DFT results

According to r2SCAN, initial state alone, tetragonal Mn3Nb3C [#109] (element: Mn) has a mean initial-state EB(Mn 2p3/2) of 638.38 eV and a range of initial-state Mn 2p3/2 binding energies across sites of 0.41 eV.